DFT results

| Compound | Case | Method | Result |
|---|---|---|---|
| reactant complex of the gas-phase abstraction Ir(EtCp)(CO)2 + OH → Ir(cyclo[C(CHCH3)CHCHCHCH])(CO)2 + H2O | doublet state | ωB97X-D3(BJ) | molar entropy at 298 K and 1 bar referenced to the isolated reactants -133.2 J/(mol K); additional inter-reactant Ir–O bond distance 2.36 angstrom; MBO of the extra Ir–O bond between the two reactants 0.48; sum of Hirshfeld atomic charges Σq over the fragment from reactant 1 0.31 e; sum of atomic spin populations over the first reactant 0.59 |
| reactant complex of the gas-phase protolysis Ir(EtCp)(CO)2 + HCOOH → Ir(HCOO)(CO)2 + EtCpH | singlet; EtCpH: 1-ethylcyclopentadiene | ωB97X-D3(BJ) | molar entropy at 298 K and 1 bar referenced to the isolated reactants -161.0 J/(mol K); sum of Hirshfeld atomic charges Σq over the fragment from reactant 1 0.08 e |
| product complex of the gas-phase protolysis Ni(CH2CHCH2)Cp + HBr → Ni(CH2CHCH2)Br + CpH | spin-zero state | ωB97X-D3(BJ) | molar entropy at 298 K and 1 bar referenced to the isolated reactants -134.9 J/(mol K); sum of Hirshfeld atomic charges Σq over the fragment from reactant 1 0.28 e |
| product complex for the gas-phase protonolysis reaction TiHCl3 + H2 → TiH2Cl2 + HCl | spin-zero state | ωB97X-D3(BJ) | molar entropy at 298 K and 1 bar referenced to the isolated reactants -93.7 J/(mol K); sum of Hirshfeld atomic charges Σq over the fragment from reactant 1 -0.07 e |
| pre-reactive complex for the protonolysis reaction Ga(CH3O)2F + CH3OH → Ga(CH3O)3 + HF in the gas phase | spin-zero state | ωB97X-D3(BJ) | molar entropy at 298 K and 1 bar referenced to the isolated reactants -150.9 J/(mol K); sum of Hirshfeld atomic charges Σq over the fragment from reactant 1 -0.27 e |
| pre-reaction complex of the gas-phase ligand exchange SiHCl(CH3)2 + AlH3 → SiH2ClCH3 + AlH2(CH3) | spin-zero state | ωB97X-D3(BJ) | molar entropy at 298 K and 1 bar referenced to the isolated reactants -132.5 J/(mol K); additional inter-reactant Cl–Al bond distance 2.49 angstrom; MBO of the extra Cl–Al bond between the two reactants 0.37; sum of Hirshfeld atomic charges Σq over the fragment from reactant 1 0.26 e |
| product-side complex on the gas-phase ligand-exchange pathway from WH3F3 + BH3 to WH4F2 + BH2F | spin-zero state | ωB97X-D3(BJ) | molar entropy at 298 K and 1 bar referenced to the isolated reactants -155.1 J/(mol K); additional inter-reactant W–B bond distance 2.46 angstrom; MBO of the extra W–B bond between the two reactants 0.33; additional inter-reactant W–H bond distance 1.93 angstrom; MBO of the extra W–H bond between the two reactants 0.32; sum of Hirshfeld atomic charges Σq over the fragment from reactant 1 0.04 e |
| the reactant complex of the gas-phase ligand exchange Ta(CH3)2I3 + Al(CH3)3 → Ta(CH3)3I2 + Al(CH3)2I | singlet | ωB97X-D3(BJ) | molar entropy at 298 K and 1 bar referenced to the isolated reactants -164.9 J/(mol K); sum of Hirshfeld atomic charges Σq over the fragment from reactant 1 0.25 e |
| entrance-channel complex of the gas-phase WOF4 + SiCl3 → WOF3 + SiCl3F abstraction | doublet state | ωB97X-D3(BJ) | molar entropy at 298 K and 1 bar referenced to the isolated reactants -149.2 J/(mol K); additional inter-reactant W–Cl bond distance 2.91 angstrom; MBO of the extra W–Cl bond between the two reactants 0.21; sum of Hirshfeld atomic charges Σq over the fragment from reactant 1 -0.13 e; sum of atomic spin populations over the first reactant 0.02 |
| reactant complex of the gas-phase silylation Cu(P(CH3)3)(acac) + Si2H6 → Cu(P(CH3)3)(SiH3) + SiH3OC(CH3)(CHC(CH3)(O)) | singlet; acac: acetylacetonate | ωB97X-D3(BJ) | molar entropy at 298 K and 1 bar referenced to the isolated reactants -168.4 J/(mol K); sum of Hirshfeld atomic charges Σq over the fragment from reactant 1 0.12 e |
| product-side complex on the gas-phase ligand-exchange pathway from TaF5 + GeH4 to TaHF4 + GeH3F | spin-zero state | ωB97X-D3(BJ) | molar entropy at 298 K and 1 bar referenced to the isolated reactants -125.9 J/(mol K); sum of Hirshfeld atomic charges Σq over the fragment from reactant 1 -0.22 e |
| the reactant complex of the gas-phase oxidative addition MoHCp(CO)2 + CH3OH → MoH2(CH3O)Cp(CO)2 | singlet | ωB97X-D3(BJ) | molar entropy at 298 K and 1 bar referenced to the isolated reactants -163.5 J/(mol K); sum of Hirshfeld atomic charges Σq over the fragment from reactant 1 -0.19 e |